Calculated properties

Q: What does ωB97M-V/C-PCM//B3LYP-D4 give for the splitting of Si(OSiH3)F2-OSiH3 (model cluster for SiO2) at its Si–O bond by the OH⁻ anion together with the N(CH3)4⁺ cation in aqueous medium (with 3 extra waters treated explicitly, 1 mol L⁻¹ preassembled etchant, via an associative path other than the lowest path identified) (remark: this method missed its lab check)?
A: The effective activation Gibbs energy at 25 °C (maximum rise above the lowest preceding minimum, reactants included) is 62.2 kJ/mol.

Task: estimate the r2SCAN-D4/SMD//B3LYP-D4 result for the aqueous cleavage of the Si-N bond of Si(OSiH3)2(NH2)-NHSiH3 (a cluster model of silicon oxynitride) by HF (3 further explicit waters, etchant at 1 mol/L, associative path) (remark: this method missed its lab check; probably overstates the barrier, as another protonated group would leave first; ωB97M-V's Si-N barriers are far below those from measured etch rates).
Answer: effective activation Gibbs energy at 25 °C (maximum rise above the lowest preceding minimum, reactants included) 42.1 kJ/mol and log10 of the Eyring rate constant per bond (s⁻¹) at 25 °C and 1 M etchant 5.4

Task: estimate the LC-ωPBE-D3(BJ)/SMD//B3LYP-D4 result for aqueous Si–N bond cleavage in Si(NHSiH3)(NH2)2-NH2 (Si3N4 cluster model) by H2O with the assistance of H3PO4 (extra explicit waters: 3, etchant: 1 M, mechanism: associative, path: alternative to the lowest found) (remark: this method missed its lab check; ωB97M-V's Si-N barriers are far below those from measured etch rates).
Answer: effective activation Gibbs energy at 25 °C (maximum rise above the lowest preceding minimum, reactants included) 33.5 kJ/mol

Q: What does ωB97M-V/SMD//B3LYP-D4 give for the aqueous cleavage of the Ge-Ge bond of Ge(OGeH3)3-GeH3 (a cluster model of germanium under its native oxide) by water (3 further explicit waters, in pure water, associative path) (remark: this method missed its lab check; ωB97M-V's barriers for Ge and SiGe are far above those from measured etch rates)?
A: The effective activation Gibbs energy at 25 °C (maximum rise above the lowest preceding minimum, reactants included) is 155.4 kJ/mol and the log10 of the Eyring rate constant per bond (s⁻¹) in pure water at 25 °C is -14.4.

Q: What does ωB97M-V/C-PCM//B3LYP-D4 give for Y-O bond breaking by HF(aq) plus H3O⁺(aq) in Y2O3 modeled as an Y(OH)2(H2O)-OY(OH)2(H2O) cluster (with 3 extra explicit solvent waters and 1 molar etchant (already assembled), an alternative to the lowest-lying pathway found, new ligand first attaches to the metal center) (remark: this method missed its lab check; the metal has fewer neighbors than in many solids, so may react far more easily than its film; the metal may hold too few waters; ωB97M-V's barriers on metals are below measured ones; forms with a further bridge, which can be much lower, were left out)?
A: The effective activation Gibbs energy at 25 °C (maximum rise above the lowest preceding minimum, reactants included) is 68.0 kJ/mol.

Q: What does ωB97M-V/C-PCM//B3LYP-D4 give for the aqueous cleavage of the Si-O bond of Si(OCH3)2(CH2OC(O)(CH2CH2CH3))-OCH3 by OH⁻ (3 additional explicit H₂O, etchant at 1 mol L⁻¹, associative reaction path) (remark: this method missed its lab check)?
A: The effective activation Gibbs energy at 25 °C (maximum rise above the lowest preceding minimum, reactants included) is 60.8 kJ/mol and the log10 of the Eyring rate constant per bond (s⁻¹) at 25 °C and 1 M etchant is 2.1.

Q: What does PBE0-D3(BJ)/SMD//B3LYP-D4 give for the cleavage of the Si–Ge bond by HCl in water for the SiH2(GeH3)-GeH3 cluster model of SiGe (3 extra explicit H2O, [preassociated etchant] = 1 M, direct route, no adduct) (remark: this method missed its lab check; rough, as its top isn't a saddle; ωB97M-V's barriers for Ge and SiGe are far above those from measured etch rates)?
A: The effective activation Gibbs energy at 25 °C (maximum rise above the lowest preceding minimum, reactants included) is 118.2 kJ/mol and the common logarithm of the transition-state theory (TST) rate per bond per second with 1 molar pre-associated etchant at 25 °C is -7.9.

Q: What does LC-ωPBE-D3(BJ)/SMD//B3LYP-D4 give for the aqueous cleavage of the Si-N bond of Si(NH2)F2-NH2 (a cluster model of silicon nitride) by acid hydrolysis with H3O⁺ (3 further explicit waters, etchant at 1 mol/L, associative path) (remark: this method missed its lab check; another path, with a much lower barrier, may be taken instead; ωB97M-V's Si-N barriers are far below those from measured etch rates)?
A: The effective activation Gibbs energy at 25 °C (maximum rise above the lowest preceding minimum, reactants included) is 64.7 kJ/mol and the log10 of the Eyring rate constant per bond (s⁻¹) at 25 °C and 1 M etchant is 1.5.

Task: estimate the PBE0-D3(BJ)/SMD//B3LYP-D4 result for the aqueous SiH3-GeH3 + F⁻ reaction (Si–Ge cleavage, SiGe cluster model) (3 additional explicit H₂O, etchant at 1 mol L⁻¹, associative reaction path) (remark: this method missed its lab check; ωB97M-V's barriers for Ge and SiGe are far above those from measured etch rates).
Answer: effective activation Gibbs energy at 25 °C (maximum rise above the lowest preceding minimum, reactants included) 76.6 kJ/mol and log10 of the Eyring rate constant per bond (s⁻¹) at 25 °C and 1 M etchant -0.6

Q: What does DLPNO-CCSD(T)/CBS//B3LYP-D4 plus ωB97M-V/SMD solvation give for the reaction of SiH3-F with aqueous H3O⁺ that breaks the Si-F bond by acid hydrolysis (3 additional explicit H₂O, etchant at 1 mol L⁻¹, associative reaction path) (remark: this method missed its lab check; probably too high, as the hydronium must stay beside the bond)?
A: The effective activation Gibbs energy at 25 °C (maximum rise above the lowest preceding minimum, reactants included) is 79.7 kJ/mol and the log10 of the Eyring rate constant per bond (s⁻¹) at 25 °C and 1 M etchant is -1.2.

Task: estimate the ωB97M-V/C-PCM//B3LYP-D4 result for HF2⁻ attack on a Si(OSiH3)(OH)F-OSiH3 cluster representing SiO2 with Si–O bond rupture in aqueous medium (3 additional explicit H₂O, etchant at 1 mol L⁻¹, associative reaction path) (remark: this method missed its lab check).
Answer: effective activation Gibbs energy at 25 °C (maximum rise above the lowest preceding minimum, reactants included) 44.2 kJ/mol and log10 of the Eyring rate constant per bond (s⁻¹) at 25 °C and 1 M etchant 5.0

Task: estimate the LC-ωPBE-D3(BJ)/SMD//B3LYP-D4 result for the aqueous cleavage of the Si-H bond of Si(SiH3)(CH3)(OH)-H (a cluster model of silicon with carbon) by water (in neat water with 3 additional explicit waters, associative route) (remark: this method missed its lab check).
Answer: effective activation Gibbs energy at 25 °C (maximum rise above the lowest preceding minimum, reactants included) 118.8 kJ/mol and log10 of the Eyring rate constant per bond (s⁻¹) in pure water at 25 °C -8.0